Simulation summary

Within rev-vdW-DF2, solid Ga2(C6H14NO)2(Me)4 (C6H14NO has SMILES CC(C)N([O-])C(C)C) (molecular crystal, space group P-1, 1 formula unit per primitive cell, hypothetical packing copied from the Al analogue) is found to have a mean Ga–O bond distance of 2.002 Å, a mean Ga–C bond distance of 1.974 Å, a smallest intermolecular H–H separation of 2.22 Å, a smallest intermolecular C–H separation of 2.91 Å and a smallest intermolecular N–H separation of 2.85 Å.
Within rev-vdW-DF2, solid Ga2(CH2SiMe3)4(dmae)2 (CH2SiMe3 has SMILES C[Si](C)(C)[CH2-]) (molecular crystal, space group C2/c, 2 formula units per primitive cell, hypothetical packing copied from the In analogue) is found to have a mean Ga–O bond distance of 2.024 Å, a mean Ga–C bond distance of 1.994 Å, a mean Ga–N bond distance of 2.558 Å, a smallest intermolecular H–H separation of 2.19 Å, a smallest intermolecular C–H separation of 2.82 Å and a smallest intermolecular C–C separation of 3.73 Å.